DFT results

At the HSE06 on r²SCAN geometries level, an O atom (neighbours Zn at 2.04 Å (which has 4 O), In at 2.11 Å (4 O), In at 2.16 Å (5 O), In at 2.22 Å (6 O); 3.15 Å from the defect) at an O vacancy (charge +1; the missing O was bonded to 1 In and 2 Ga; nearest metals Ga at 2.2 Å, In at 2.3 Å, Ga at 2.9 Å, In at 2.9 Å and Zn at 3.6 Å) in amorphous InGaZnO4 (remark: a learned potential made the glass; this form is never the stable one in HSE06) shows a net s spin on the atom (in its PAW sphere) of 0.005 electrons and a net p spin on the atom (in its PAW sphere) of 0.053 electrons.